We ran rev-vdW-DF2 on the band of the rock of CH3 bonded to N (mixed with the antisymmetric N-C stretch of CH3 bonded to N; the 4th highest in wavenumber of 4 such; 4 modes per cell) at the reacting site after the step O-H* + SiMe2(NMe2)2 → O-SiMe(NMe2)2* + CH4 on a-SiO₂ surface at a coverage of 4.1 OH/nm² (cell area 1.5 nm²) (remark: such values missed their lab check in r2SCAN+rVV10; one small patch, and a learned potential made the glass; the product may have lower forms) and found that its intensity-weighted mean harmonic frequency is 1054 cm^-1.